Simulation summary

NiAlCr₄S₈ (space group F4̄3m) | r²SCAN and HSE06 (remark: signs depend on the cell's orientation) | piezoelectric strain coefficient (d14) 1.1 pC/N
ordered Ga₀.₂₅Al₀.₇₅As (space group P4̄3m) | r²SCAN (remark: signs depend on the cell's orientation) | piezoelectric strain coefficient (d14) -1.8 pC/N
Ba2ZnP2 (space group Cmc21) | r²SCAN+rVV10 and r²SCAN (remark: signs depend on the cell's orientation) | piezoelectric strain coefficient (d15) -1.8 pC/N | piezoelectric strain coefficient (d24) -21.8 pC/N | piezoelectric strain coefficient (d31) 0.2 pC/N | piezoelectric strain coefficient (d32) -25.3 pC/N | piezoelectric strain coefficient (d33) 23.8 pC/N
Ba(ClO₃)₂ (barium chlorate) (space group Fdd2) | r²SCAN (remark: signs depend on the cell's orientation) | piezoelectric strain coefficient (d15) -17.8 pC/N | piezoelectric strain coefficient (d24) 1.1 pC/N | piezoelectric strain coefficient (d31) 5.7 pC/N | piezoelectric strain coefficient (d32) -1.6 pC/N | piezoelectric strain coefficient (d33) -4.2 pC/N
AgMg₂InTe₄ (space group I4̄2m) | r²SCAN+rVV10 and r²SCAN (remark: signs depend on the cell's orientation) | piezoelectric strain coefficient (d14) 6.0 pC/N | piezoelectric strain coefficient (d36) 6.6 pC/N
LiNb3O8 (space group Cm) | r²SCAN (remark: signs depend on the cell's orientation) | piezoelectric strain coefficient (d31) 2.4 pC/N | piezoelectric strain coefficient (d32) -8.1 pC/N | piezoelectric strain coefficient (d33) 8.5 pC/N | piezoelectric strain coefficient (d35) -28.9 pC/N
C₂H₂O₄Pb (lead diformate) (space group P2₁2₁2₁) | r²SCAN+rVV10 and r²SCAN (remark: signs depend on the cell's orientation) | piezoelectric strain coefficient (d14) -6.6 pC/N | piezoelectric strain coefficient (d25) 5.9 pC/N | piezoelectric strain coefficient (d36) -18.4 pC/N
CdBeSe₂ (space group I4̄2d) | r²SCAN (remark: signs depend on the cell's orientation) | piezoelectric strain coefficient (d14) 2.2 pC/N | piezoelectric strain coefficient (d36) 1.3 pC/N
La₅InS₈ (space group I4̄) | r²SCAN (remark: signs depend on the cell's orientation) | piezoelectric strain coefficient (d14) -20.3 pC/N | piezoelectric strain coefficient (d15) -19.5 pC/N | piezoelectric strain coefficient (d31) 1.7 pC/N | piezoelectric strain coefficient (d36) -23.1 pC/N
InS (indium(II) sulfide) (space group R3m) | r²SCAN+rVV10 and r²SCAN (remark: signs depend on the cell's orientation) | piezoelectric strain coefficient (d15) 3.9 pC/N | piezoelectric strain coefficient (d22) 0.2 pC/N | piezoelectric strain coefficient (d31) 0.3 pC/N | piezoelectric strain coefficient (d33) -0.9 pC/N
MgGaAlTe₃Se (space group P1) | r²SCAN+rVV10 and r²SCAN (remark: signs depend on the cell's orientation) | piezoelectric strain coefficient (d21) 1.2 pC/N | piezoelectric strain coefficient (d22) -1.3 pC/N | piezoelectric strain coefficient (d23) 0.0 pC/N | piezoelectric strain coefficient (d24) 0.8 pC/N | piezoelectric strain coefficient (d25) 3.4 pC/N | piezoelectric strain coefficient (d26) -0.1 pC/N
Bi2Cu2O2SeS (space group P4mm) | r²SCAN (remark: signs depend on the cell's orientation) | piezoelectric strain coefficient (d15) 18.4 pC/N | piezoelectric strain coefficient (d31) 0.7 pC/N | piezoelectric strain coefficient (d33) 7.7 pC/N
CaV4O10 (space group Pmm2) | r²SCAN+U and HSE06 (remark: signs depend on the cell's orientation) | piezoelectric strain coefficient (d15) 1.7 pC/N | piezoelectric strain coefficient (d24) -7.7 pC/N | piezoelectric strain coefficient (d31) 0.6 pC/N | piezoelectric strain coefficient (d32) -1.1 pC/N | piezoelectric strain coefficient (d33) 3.0 pC/N
MnAlW₂O₈ (space group Pc) | r²SCAN+U and HSE06 (remark: signs depend on the cell's orientation) | piezoelectric strain coefficient (d31) 1.2 pC/N | piezoelectric strain coefficient (d32) -0.2 pC/N | piezoelectric strain coefficient (d33) 0.5 pC/N | piezoelectric strain coefficient (d35) -0.2 pC/N
Ta₂O₅ (ditantalum pentoxide) (space group Cm) | r²SCAN (remark: signs depend on the cell's orientation) | piezoelectric strain coefficient (d31) -2.3 pC/N | piezoelectric strain coefficient (d32) 6.4 pC/N | piezoelectric strain coefficient (d33) -5.4 pC/N | piezoelectric strain coefficient (d35) -0.8 pC/N
Gd₂Ge₂O₇ (gadolinium digermanate) (space group P4₁2₁2) | r²SCAN and HSE06 (remark: signs depend on the cell's orientation) | piezoelectric strain coefficient (d14) -1.9 pC/N
CuAlSeS (space group Cc) | r²SCAN (remark: signs depend on the cell's orientation) | piezoelectric strain coefficient (d31) -0.6 pC/N | piezoelectric strain coefficient (d32) 0.7 pC/N | piezoelectric strain coefficient (d33) 0.0 pC/N | piezoelectric strain coefficient (d35) 0.0 pC/N
BaFeTeO6 (space group P312) | r²SCAN+U and HSE06 (remark: signs depend on the cell's orientation) | piezoelectric strain coefficient (d14) -13.8 pC/N | piezoelectric strain coefficient (d22) -8.4 pC/N
LiGe2N3 (space group Cmc21) | r²SCAN (remark: signs depend on the cell's orientation) | piezoelectric strain coefficient (d15) 3.8 pC/N | piezoelectric strain coefficient (d24) 1.1 pC/N | piezoelectric strain coefficient (d31) 1.4 pC/N | piezoelectric strain coefficient (d32) 1.0 pC/N | piezoelectric strain coefficient (d33) -2.6 pC/N
Zn4V2O9 (space group P21) | r²SCAN (remark: signs depend on the cell's orientation) | piezoelectric strain coefficient (d14) -1.6 pC/N | piezoelectric strain coefficient (d16) 5.3 pC/N | piezoelectric strain coefficient (d21) 1.3 pC/N | piezoelectric strain coefficient (d22) 2.5 pC/N | piezoelectric strain coefficient (d23) -0.5 pC/N | piezoelectric strain coefficient (d25) -12.6 pC/N
Ag₆TaNbS₈ (space group P4̄m2) | r²SCAN+rVV10 and r²SCAN (remark: signs depend on the cell's orientation) | piezoelectric strain coefficient (d15) -4.9 pC/N | piezoelectric strain coefficient (d31) -2.4 pC/N
MgNb₄O₁₀ (space group P1) | r²SCAN (remark: signs depend on the cell's orientation) | piezoelectric strain coefficient (d31) 1.1 pC/N | piezoelectric strain coefficient (d32) 1.2 pC/N | piezoelectric strain coefficient (d33) -3.2 pC/N | piezoelectric strain coefficient (d34) 0.8 pC/N | piezoelectric strain coefficient (d35) 3.2 pC/N | piezoelectric strain coefficient (d36) 3.2 pC/N
MgAlON (space group Pca2₁) | r²SCAN (remark: signs depend on the cell's orientation) | piezoelectric strain coefficient (d15) 4.5 pC/N | piezoelectric strain coefficient (d24) 5.7 pC/N | piezoelectric strain coefficient (d31) 3.8 pC/N | piezoelectric strain coefficient (d32) 4.1 pC/N | piezoelectric strain coefficient (d33) -8.9 pC/N
VMoO₅ (vanadyl molybdate) (space group Cm) | r²SCAN+U+rVV10 and HSE06 (remark: signs depend on the cell's orientation) | piezoelectric strain coefficient (d31) 3.7 pC/N | piezoelectric strain coefficient (d32) 2.0 pC/N | piezoelectric strain coefficient (d33) -10.2 pC/N | piezoelectric strain coefficient (d35) -1.5 pC/N
Mg₂ZnTeO₆ (space group R3) | r²SCAN (remark: signs depend on the cell's orientation) | piezoelectric strain coefficient (d11) -2.9 pC/N | piezoelectric strain coefficient (d14) 4.2 pC/N | piezoelectric strain coefficient (d15) 12.7 pC/N | piezoelectric strain coefficient (d22) 3.4 pC/N | piezoelectric strain coefficient (d31) 0.7 pC/N | piezoelectric strain coefficient (d33) 3.9 pC/N
lizardite-1T (Mg₃Si₂O₅(OH)₄) | r²SCAN+rVV10 and r²SCAN (remark: signs depend on the cell's orientation) | piezoelectric strain coefficient (d11) 1.1 pC/N | piezoelectric strain coefficient (d15) 3.9 pC/N | piezoelectric strain coefficient (d31) 0.4 pC/N | piezoelectric strain coefficient (d33) 5.7 pC/N
Mn₃B₇O₁₃I (Mn-I boracite) (space group F4̄3c) | r²SCAN+U and HSE06 (remark: signs depend on the cell's orientation) | piezoelectric strain coefficient (d14) 9.7 pC/N
SrSi₇P₁₀ (space group P1) | r²SCAN (remark: signs depend on the cell's orientation) | piezoelectric strain coefficient (d31) 0.4 pC/N | piezoelectric strain coefficient (d32) 3.6 pC/N | piezoelectric strain coefficient (d33) -4.9 pC/N | piezoelectric strain coefficient (d34) -1.2 pC/N | piezoelectric strain coefficient (d35) -1.6 pC/N | piezoelectric strain coefficient (d36) -6.8 pC/N
PtCrTaO₆ (space group P4₂nm) | PBEsol+U (remark: signs depend on the cell's orientation) | piezoelectric strain coefficient (d15) -0.7 pC/N | piezoelectric strain coefficient (d31) 0.1 pC/N | piezoelectric strain coefficient (d33) -1.5 pC/N
Cs₃BiSe₃ (space group P2₁3) | r²SCAN+rVV10 and r²SCAN (remark: signs depend on the cell's orientation) | piezoelectric strain coefficient (d14) 1.7 pC/N
NiFeO3 (space group R3) | r²SCAN+U and HSE06 (remark: signs depend on the cell's orientation) | piezoelectric strain coefficient (d11) -2.2 pC/N | piezoelectric strain coefficient (d14) -1.0 pC/N | piezoelectric strain coefficient (d15) -0.1 pC/N | piezoelectric strain coefficient (d22) 0.2 pC/N | piezoelectric strain coefficient (d31) 0.8 pC/N | piezoelectric strain coefficient (d33) -2.1 pC/N
Tl₄CdV₅O₁₅Cl (space group P4) | r²SCAN (remark: signs depend on the cell's orientation) | piezoelectric strain coefficient (d14) -5.9 pC/N | piezoelectric strain coefficient (d15) -15.4 pC/N | piezoelectric strain coefficient (d31) 2.9 pC/N | piezoelectric strain coefficient (d33) -27.0 pC/N